Calculated properties

| formula | case | theory | remark | result |
|---|---|---|---|---|
| excess fluorine atom in a-Ti47N33O20 | in one cell, at the highest saddle of the easiest endless path, with nearby atoms Ti 1.94, Ti 1.97, Ti 2.01 Å away | DFT (r2SCAN) | a learned potential made the glass | lowest (imaginary) vibrational frequency of F in the frozen host, of three modes 103 cm-1; middle of the three F normal-mode frequencies in a rigid host 523 cm-1; highest of the three local vibrational mode (LVM) frequencies of F in the frozen host 579 cm-1 |
| atomic F adsorbate on the Al-terminated RuAl (100) facet | the most weakly bound atom of an adsorbed layer of 5.6 F atoms/nm² (4 per cell), with the others left on the surface, most stable site | rev-vdW-DF2 | has an imaginary mode, so a lower structure may lie near | imaginary vibrational frequency of F in the fixed host (lowest of three modes) 111 cm⁻¹; imaginary vibrational frequency of F in the fixed host (middle of three modes) 91 cm⁻¹; largest of the three fluorine vibration frequencies in the rigid-lattice approximation 571 cm-1 |